Simulation summary

A (11-20) slab of HgCdS2 in R3m (6.3 Å slab) was studied in hybrid DFT (HSE06), where its calculated minimum direct energy gap equals 2.167 eV.
A (11-20) slab of NbZrC2 in R-3m (4.9 Å slab) was studied in DFT (PBE), where its ⟨dNN⟩ equals 2.196 angstrom, its distance between the top and bottom atomic planes of the slab equals 3.189 angstrom and its min. internuclear distance equals 2.161 angstrom.
Within PET-MAD-S 1.6 (machine-learned potential), a (100) slab of AgCsF3 in I4/mcm (6.3 Å slab) (remark: doubtful) is found to have a surface energy of 0.37 J m⁻².
A thin film exposing the (110) face of AgSc (around 7 angstroms thick, outermost scandium swapped out for zinc) was studied in DFT (PBEsol), where its density of states within about 0.2 eV of the Fermi energy equals 0.638 states/eV per atom.
Within DFT (PBEsol), a (100) slab of AlGa4PAs4 in Imm2 (8.0 Å slab) is found to have an IP of 5.12 eV.
The Te_I defect (next to 2 Cd) in MgCdBr2I2 in Pmm2 (1 out of 8) was studied in DFT (PBE), where its net spin magnetic moment per cell equals 1 μ_B and its max. atomic spin moment ms equals 0.354 μ_B.
The Sn_Ga defect in GaInCdSe4 in I-4 (1 out of 5) was studied in DFT-LDA (remark: doubtful: the moment doesn't fit the electron count, so bands are partly filled on this k-mesh), where its net spin magnetic moment per cell equals 0.745 μ_B and its max. atomic spin moment ms equals 0.128 μ_B.
Within PET-OMat-S (machine-learned potential), Li4Na2HgPb in P4/mmm is found to have an atomic volume of 21.3 A^3/atom.
beta-PbO in Pbcm was studied in DFT (r2SCAN) (remark: doubtful: it includes the strain energy of another functional's geometry), where its E_form equals -1.32 eV per atom. When it is measured, the formation enthalpy is -218 kJ/mol (298 K, yellow form).
Within DFT-LDA, a (100) slab of matlockite PbFCl (6.1 Å slab) is found to have an IP of 6.46 eV.
Within DFT (PBEsol), TiZrSe3S in Amm2 is found to have an atomic volume of 23.0 A^3/atom.
Within PET-OMat-S+D3(BJ) (machine-learned potential), a (11-20) slab of AlGa4P2As3 in R3m (5.9 Å slab) is found to have a surface energy of 0.93 J m⁻².
Within BLYP, a (100) slab of ScBN2 in C2/m (10.1 Å slab) is found to have a calculated energy gap of 0.00 eV.
Within DFT-LDA, Mn substituting for Zn in Mg2CdZnS4 in I-42m (under +1.2% of biaxial strain in the (001) plane, 1 in 4) (remark: doubtful: it includes the strain energy of another functional's geometry) is found to have a substitution energy E_sub of 1.02 eV.
The neutral V_Al defect (6-fold site) in theta-Al2O3 in C2/m (30-atom cell, Al-rich growth conditions) was studied in SevenNet-0 (machine-learned potential), where its defect formation enthalpy ΔHf equals 12.06 eV.
A neutral As vacancy (site 2 of 2) in Al5P3As2 in Cm (30-atom cell) was studied in DFT (PBEsol), where its average displacement of first-nearest-neighbor atoms away from the defect site equals -0.311 angstrom and its maximum displacement of a host atom from its unrelaxed position equals 0.364 angstrom.
AlCoRhTi in P4mm was studied in DFT (r2SCAN), where its calculated energy gap equals 0.00 eV.
Within DFT (PBEsol), In substituting for Ge (6-fold site) in Ge3Si3N8 in R-3m (1 in 6) is found to have a length of lattice vector a of 5.675 angstrom, a lattice constant c of 14.11 angstrom, an average distance from the dopant site to its 6 nearest neighbors of 2.124 angstrom and a relative change in volume per atom of 3.219 %.
Within DFT (PBE), InP in I-4m2 (under +2% of biaxial strain in the (001) plane) is found to have a calculated width of the largest electronic gap close to EF of 0.459 eV and a calculated ε(lowest unoccupied) − ε(highest occupied) of 0.459 eV. As measured, unstrained InP (sphalerite, F-43m) has a band gap of 1.35 eV (at Γ).
Bi substituting for Sn (site 4 of 5) in SiSn in R3m (5% Bi) was studied in DFT (PBE), where its length of lattice vector a equals 4.284 angstrom, its lattice constant c equals 53.03 angstrom, its average distance from the dopant site to its 4 nearest neighbors equals 2.843 angstrom and its relative change in volume per atom equals 0.752 %.
Sb substituting for Se (site 7 of 7) in Nb2W2SSe7 in Pm (14.3% Sb) was studied in DFT (PBEsol), where its density of states within about 0.4 eV of the Fermi energy equals 0.366 states/eV per atom.
Sr3In in Fm-3m was studied in PET-MAD-S 1.6 (machine-learned potential), where its E_form equals -0.20 eV per atom.
The Cl_N defect (next to 1 Hf, 2 Mo and 3 Ti) in MoTi2Hf3N6 in Pm (x_Cl = 16.7%) was studied in DFT (r2SCAN), where its length of lattice vector a equals 5.562 angstrom, its b-axis length equals 3.159 angstrom, its lattice constant c equals 8.081 angstrom, its average distance from the dopant site to its 6 nearest neighbors equals 2.581 angstrom and its relative change in volume per atom equals 10.80 %.
Within DFT (PBEsol), the neutral V_Th defect in thorite (ThSiO4) (supercell size: 36 atoms) is found to have a calculated width of the largest electronic gap close to EF of 4.467 eV and a calculated ε(lowest unoccupied) − ε(highest occupied) of 0.000 eV.
The neutral V_Zn defect (next to 3 S and 1 Se) in Zn2SSe in R3m (supercell size: 28 atoms) was studied in DFT (PBE) (remark: doubtful), where its net spin magnetic moment per cell equals 0.344 μ_B and its max. atomic spin moment ms equals 0.034 μ_B.
6H-Ta2Ba4O9 in P63/m was studied in DFT (PBE), where its calculated width of the largest electronic gap close to EF equals 4.101 eV and its calculated ε(lowest unoccupied) − ε(highest occupied) equals 4.101 eV.
TiInAlMgN4 in P3m1 was studied in DFT (PBE), where its atomic volume equals 12.3 A^3/atom.
The Cl_S defect (site 1 of 3) in Zr2S3Se in P3m1 (1 out of 12) was studied in PBE+D3(BJ), where its length of lattice vector a equals 3.642 angstrom, its lattice constant c equals 11.64 angstrom, its average distance from the dopant site to its 3 nearest neighbors equals 2.671 angstrom and its relative change in volume per atom equals -0.104 %.
A free-standing 2D crystal of MoWTe4 in Pm (1-layer-thick film) was studied in PBE+D3(BJ), where its E_form equals -0.04 eV per atom.
Within HSE06@PBE, the (001) surface of perovskite BaZrS3 in Pnma (6.9 Å film) is found to have an IP of 6.63 eV.
Within r²SCAN+D3(BJ), W2Nb2S5Te2Se in Pm is found to have an E_form of -0.85 eV per atom.
The As_Sn defect (site 1 of 2) in GeSi2C2Sn in P3m1 (x_As = 25%) was studied in DFT (PBEsol), where its length of lattice vector a equals 3.491 angstrom, its lattice constant c equals 17.36 angstrom, its average distance from the dopant site to its 4 nearest neighbors equals 2.046 angstrom and its relative change in volume per atom equals -1.405 %.